Simulation summary

* Ta3Ge4Si2 in C2, (001) surface, 6.7 Å film: PET-OMat-S (machine-learned potential) surface energy 1.76 J/m^2